DFT results

Au3Cu5Sn8 (P3m1), neutral Cu vacancy (site 4 of 5), 48-atom cell by DFT (r2SCAN) -> density of states within about 0.4 eV of the Fermi level 0.336 states/eV per atom
Mg2Pd5Al (Pbam, orthorhombic), Pb atom occupying a Mg lattice site, 1 of 8 replaced by DFT (r2SCAN) -> density of states within about 0.4 eV of the Fermi level 0.229 states/eV per atom
YScNb3C4 (Cm, monoclinic) by r2SCAN+SOC -> density of states within about 0.4 eV of the Fermi level 0.322 states/eV per atom
Co2Ni2GeSi3 (Pm), neutral Si vacancy (next to 4 Co, 2 Ni and 2 Si), 32-atom cell by HISS -> density of states within about 0.4 eV of the Fermi level 0.189 states/eV per atom
RuNi2Al3 (P-3m1, trigonal), neutral Al vacancy (next to 5 Ni and 3 Ru), calculated in a cell of 36 atoms by MS-PBEl -> density of states within about 0.4 eV of the Fermi level 0.478 states/eV per atom
BaNiSn (P213) by SG4 -> density of states within about 0.4 eV of the Fermi level 0.455 states/eV per atom
Ti2W7 (P-3m1, trigonal) by DFT (r2SCAN) -> density of states within about 0.4 eV of the Fermi level 0.682 states/eV per atom
BaCa3Sn2Sb4 (C2) by DFT (r2SCAN) -> density of states within about 0.4 eV of the Fermi level 0.363 states/eV per atom
ZrTiSn2S8 (P2/m, monoclinic) by vdW-DF (remark: doubtful: the average over energy may be far from the value at the Fermi level itself, and can even change the other way) -> density of states within about 0.4 eV of the Fermi level 0.182 states/eV per atom
Hf4NbC4 (I4/m, tetragonal), neutral C vacancy, calculated in a cell of 36 atoms by DFT-PBEsol -> density of states within about 0.4 eV of the Fermi level 0.400 states/eV per atom
Sc2PSe (Pmmn, orthorhombic) by DFT (r2SCAN) -> density of states within about 0.4 eV of the Fermi level 0.372 states/eV per atom
ZrRh6Ge4 (P-6m2, hexagonal) by DFT (r2SCAN) -> density of states within about 0.4 eV of the Fermi level 0.449 states/eV per atom
Ni2CuAl4 (I4/mmm, tetragonal) by DFT (r2SCAN) -> density of states within about 0.4 eV of the Fermi level 0.385 states/eV per atom
PtSbSe (P213, cubic) by hybrid DFT (HSE06) -> density of states within about 0.4 eV of the Fermi level 0.345 states/eV per atom
PdAu4In2 (Cmmm), neutral In-on-Au antisite (site 2 of 2), 28-atom cell by r2SCAN+SOC -> density of states within about 0.4 eV of the Fermi level 0.360 states/eV per atom
LaY3Au4Ge4 (C2/m, monoclinic) by DFT (r2SCAN) -> density of states within about 0.4 eV of the Fermi level 0.360 states/eV per atom
BaYIn2 (P4/mmm), neutral Ba vacancy, 32-atom cell by rev-vdW-DF2 -> density of states within about 0.4 eV of the Fermi level 0.682 states/eV per atom
AuClF (C2/c, monoclinic) by DFT (LDA) -> density of states within about 0.4 eV of the Fermi level 0.461 states/eV per atom
Y2CoZn (Fm-3m), neutral Y vacancy, 32-atom cell by DFT-PBEsol -> density of states within about 0.4 eV of the Fermi level 0.782 states/eV per atom
SrPd2Bi2 (P-1), neutral Pd interstitial, 30-atom cell by HSE12s -> density of states within about 0.4 eV of the Fermi level 0.380 states/eV per atom
BaCu2Si (R-3m), neutral Cu vacancy, 32-atom cell by DFT-PBEsol -> density of states within about 0.4 eV of the Fermi level 0.463 states/eV per atom
TiAl7 (P2/m), neutral Al-on-Ti antisite, 32-atom cell by v2-sregTM -> density of states within about 0.4 eV of the Fermi level 0.451 states/eV per atom
In3Cu2Co2Sb3 (P3m1, trigonal) by DFT-PBEsol -> density of states within about 0.4 eV of the Fermi level 0.475 states/eV per atom
SrRh6SbAs3 (P-6m2, hexagonal), neutral Sb-on-Rh antisite (11-fold site), calculated in a cell of 33 atoms by r2SCAN+SOC -> density of states within about 0.4 eV of the Fermi level 0.493 states/eV per atom